DFT results

Calculations on the bcc Mo Σ3 (112)[1-10] coherent twin boundary with Mn at the boundary (taking the place of molybdenum atoms, 8.22 solute atoms per square nanometre) with PBEsol + Landauer transport (remark: the same calculation in r2SCAN missed its lab check on pure metals' clean boundaries; the solute changed the boundary's structure; the functionals differ widely on the added resistance; what a magnetic solute adds depends strongly on the functional; may not be converged) yield a specific resistance added to the clean boundary's of 0.13 fΩ m², a specific resistance of 0.778 fΩ m², a mean electron reflection probability of 49.2 % and a Landauer conductance per area of 0.6315 ×10¹⁵ S/m². Calculations on the N-doped Σ3 (111)[1-10] coherent twin grain boundary of fcc Cu (interstitial dopant, areal concentration 3.01×10¹⁸ m⁻²) with PBEsol + Landauer transport (remark: the same calculation in r2SCAN missed its lab check on pure metals' clean boundaries; may not be converged) yield a specific resistance added to the clean boundary's of 0.495 fΩ m², a specific resistance of 0.522 fΩ m², a mean electron reflection probability of 36.8 % and a Landauer conductance per area of 0.7047 ×10¹⁵ S/m². Calculations on Mg at the (10-12)[1-210] symmetric tilt grain boundary in hcp Ru (substituting for Ru, 5.84 solute atoms per nm²) with r²SCAN + Landauer transport (remark: this method missed its lab check on pure metals' clean boundaries; may not be converged) yield a specific resistance added to the clean boundary's of 0.352 fΩ m², a specific resistance of 0.897 fΩ m², a mean electron reflection probability of 61.0 % and a Landauer conductance per area of 0.6801 ×10¹⁵ S/m². With LAK + Landauer transport, we obtain for carbon at the symmetric [1-10] tilt boundary Σ3 (112) of fcc rhodium (interstitial dopant, areal concentration 5.65×10¹⁸ m⁻²) (remark: the same calculation in r2SCAN missed its lab check on pure metals' clean boundaries; the solute changed the boundary's structure; the functionals differ widely on the added resistance; may not be converged) a specific resistance added to the clean boundary's of 0.059 fΩ m², a specific resistance of 0.406 fΩ m², a mean electron reflection probability of 48.7 % and a Landauer conductance per area of 1.198 ×10¹⁵ S/m².